compound	space group	system	functional	remark	result
single Ir interstitial in a-C:H with 36% H content	-	charge +1, mean over cells' lowest sites	r²SCAN	this method missed its lab check; the glass is a bond-switching model; charge or spin leaves the guest in some cells	nearest-neighbor distance of Ir 1.80 Å
an extra Ir atom in amorphous Al2SiO5	-	charge +3, mean over cells' lowest sites	r²SCAN	this method missed its lab check; a learned potential made the glass	nearest-neighbor distance of Ir 2.01 Å
amorphous SiOₓ (x = 1.5) containing one interstitial Ir atom	-	charge +3, mean over cells' lowest sites	r²SCAN	this method missed its lab check; the glass is a bond-switching model	nearest-neighbor distance of Ir 2.22 Å
Pt	Fm-3m	Ir on Pt's site at the 1/2⟨110⟩ 60° dislocation, Burgers vector 1/2⟨110⟩, line along ⟨110⟩, glide plane (111), one defect per 8.3 Å of line	GGA-PBEsol	-	nearest-neighbor distance of Ir at the dislocation core 2.61 Å; Löwdin charge on Ir at the dislocation core 0.15 e; distance of the lowest-energy site from the dislocation core centre 2.0 Å; ΔV/V (Voronoi) of its most favorable site in the clean core -1.8 %